Computed values

At the r²SCAN, from the optical spectrum level, MgPdSi (F-43m) shows a plasma energy of the free electrons of 7.79 eV.
At the r²SCAN, from the optical spectrum level, LuPdPb (P-62m) shows a plasma energy of the free electrons of 3.41 eV.
According to r²SCAN+rVV10, from the optical spectrum, SrAuO2 (P4/mmm, #123) has a plasma energy of the free electrons of 5.37 eV.
At the r²SCAN+rVV10, from the optical spectrum level, Sn5Sb4Te3 (P-3m1, #164) shows a plasma energy of the free electrons of 4.73 eV.
According to r²SCAN+rVV10, from the optical spectrum, LiSc4Se5 (R-3m) has a plasma energy of the free electrons of 3.65 eV.
At the r²SCAN, from the optical spectrum level, AcSbTe2 (Amm2, #38) shows a plasma energy of the free electrons of 4.82 eV.
According to r²SCAN+rVV10, from the optical spectrum, Hf2CuGaSb2 (P-4m2, #115) has a plasma energy of the free electrons of 4.39 eV.
At the PBEsol, from the optical spectrum level, Li2NiGe (F-43m, #216) (wavelength: 633, thickness: 10) shows a plasma energy of the free electrons of 6.79 eV.
According to r²SCAN+rVV10, from the optical spectrum, KCu4As2 (R-3m, #166) (wavelength: 633, thickness: 10) has a plasma energy of the free electrons of 4.04 eV.
At the PBEsol, from the optical spectrum level, Li3BaCd2 (P6/mmm, #191) (wavelength: 555, thickness: 10) shows a plasma energy of the free electrons of 4.15 eV.
According to r²SCAN+rVV10, from the optical spectrum, La4H9 (P4/mmm, #123) (wavelength: 633, thickness: 10) has a plasma energy of the free electrons of 2.81 eV.
According to r²SCAN, from the optical spectrum, BaZn5 (P6/mmm) has a plasma energy of the free electrons of 5.43 eV.
At the r²SCAN, from the optical spectrum level, Ru3SnC (Pm-3m) shows a plasma energy of the free electrons of 3.61 eV.
According to r²SCAN, from the optical spectrum, Cu4Be3Al (Im-3m) has a plasma energy of the free electrons of 8.80 eV.
At the r²SCAN, from the optical spectrum level, WCoP2 (P63/mmc, #194) shows a plasma energy of the free electrons of 4.44 eV.
At the r²SCAN, from the optical spectrum level, NaMo2S4 (Pnnm, #58) shows a plasma energy of the free electrons of 1.94 eV.
According to PBEsol, from the optical spectrum, ScNi (Pm-3m, #221) (wavelength: 555, thickness: 10) has a plasma energy of the free electrons of 6.46 eV.
At the r²SCAN, from the optical spectrum level, Th3AlC (Pm-3m, #221) shows a plasma energy of the free electrons of 4.18 eV.
According to r²SCAN, from the optical spectrum, NaHg2 (P6/mmm, #191) has a plasma energy of the free electrons of 6.48 eV.
According to r²SCAN+rVV10, from the optical spectrum, CaBi2 (Cmcm, #63) has a plasma energy of the free electrons of 5.05 eV.
At the r²SCAN, from the optical spectrum level, TaMo2C (I4/mmm, #139) (wavelength: 633, thickness: 10) shows a plasma energy of the free electrons of 6.67 eV.
At the PBEsol, from the optical spectrum level, MgAuGa (P-62m, #189) (wavelength: 633, thickness: 10) shows a plasma energy of the free electrons of 5.82 eV.
At the PBEsol, from the optical spectrum level, Ti2CF2 MXene (wavelength: 633, thickness: 10) shows a plasma energy of the free electrons of 4.12 eV.
According to r²SCAN, from the optical spectrum, CaPd2Sn (Fm-3m, #225) has a plasma energy of the free electrons of 6.42 eV.